DFT-r2SCAN predicts that a (10-1)-oriented surface of monoclinic AgMnS₂ (C2/m) (outermost layer S, subsurface AgMn) has a mean in-plane tensile surface stress of 1.3 N/m.

r2SCAN+rVV10 predicts that monoclinic Ag₂MgP₂S₆ (C2/c) has an E_exf per unit area of 19.7 meV Å⁻², an exfoliation energy of 62 meV per atom, an IE (monolayer) of 6.40 eV and a monolayer EA of 3.37 eV.

r2SCAN with HSE06 band edges predicts that a missing In atom in cubic In₂O₃ (Wyckoff 24d, x = 0.28, y = 0, z = 0.25) (remark: further charges may be stable) has an unpaired electron count at charge -3 of 0.00.

DFT-r2SCAN predicts that a (110)-oriented surface of monoclinic Co₅Ga (C2/m) (outermost layer Ga, subsurface Co) has a WF of 4.47 eV.

r2SCAN with HSE06 band edges gives La on Ca's site in Ca4NiO6 (R-3c) (site 18e at 0.37 0 0.25) (remark: further charges may be stable) a spectral width of the emission at T = 300 K (h⁺ capture, initial q = 0) of 0.53 eV.

r2SCAN+rVV10 with HSE06 band edges gives a missing Se atom in triclinic CsSnSe₃ (P-1) (2i, frac. coords. 0.19 0.62 0.61, growth conditions minimizing the defect's E_form) (remark: further charges may be stable; From another starting structure this defect rearranged the whole cell, so a lower form exists, its energies are upper limits, and its levels may be wrong) a midgap formation energy of 0.85 eV.

r2SCAN+rVV10 predicts that a neutral Te vacancy in Sc2TeSe2 (Immm) (Te-rich) has a defect formation enthalpy ΔHf of 3.24 eV.

r2SCAN+U predicts that a (101)-oriented surface of åkermanite-type Sr₂CoSi₂O₇ (outermost layer O (out of 3 O), subsurface Sr, 2 O (out of 3 O) and Si) has a surface formation energy of 0.99 J m-2.

DFT-r2SCAN predicts that a (100)-oriented surface of tetragonal ZrCuSn₂ (P4/nmm) (outermost layer ZrCuSn₂, subsurface ZrCuSn₂) has an out-of-plane displacement of outer zirconium atoms (positive away from the slab centre) of -0.18 Å, an out-of-plane displacement of outer copper atoms (positive away from the slab centre) of -0.21 Å and an out-of-plane displacement of outer tin atoms (positive away from the slab centre) of 0.16 Å.

DFT-r2SCAN predicts that a (110)-oriented surface of L21 LaAg₂In (outermost layer LaAg₂In, subsurface LaAg₂In) has a mean in-plane tensile surface stress of 1.5 N/m.

r2SCAN+rVV10 gives a (10-10)-oriented surface of trigonal BaCa₂Te₃ (P-3m1) (outermost layer Ca (out of CaTe), subsurface Te (out of CaTe) and BaTe) a surface formation energy of 0.82 J m-2.

DFT-HSE06 gives a (001)-oriented surface of tetragonal MnTi₂O₄ (I4₁/a) (outermost layer 2 O, subsurface 2 Ti, from the bulk band edges) an electron affinity of 2.71 eV.

r2SCAN+rVV10 with HSE06 band edges predicts that a S antisite on the Hg site in cubic ordered Mg₀.₂₅Hg₀.₇₅S (P-43m) has a ZPL (h⁺ capture at q = 0) of 0.70 eV, a structural relaxation energy after a defect of charge 0 captures a hole of 0.49 eV, a mean phonon energy Eph for capture of a hole by the 0 charge state of 18 meV, a lower limit on the Huang–Rhys factor for hole capture by a center of charge 0 of 26.6 and a classical NMP hole-capture barrier (initial charge state 0) of 0.02 eV.

DFT-HSE06 predicts that Zn at the Ga position in orthorhombic Ga₂S₃ (Imm2) (remark: further charges may be stable) has a transition level ε(0/1-) measured from the VBM of 0.56 eV and a transition level ε(0/1-) measured down from the CBM of 2.02 eV.

r2SCAN with HSE06 band edges gives Mg on Y's site in YBi(PO4)2 (I-4m2) (remark: further charges may be stable) an emission linewidth at 300 K for electron capture by the 0 charge state of 0.75 eV.

DFT-r2SCAN predicts that a (100)-oriented surface of tetragonal Hf₂ON₂ (I4/mmm) (outermost layer Hf₂ON₂, subsurface Hf₂ON₂) has a mean in-plane tensile surface stress of 1.9 N/m.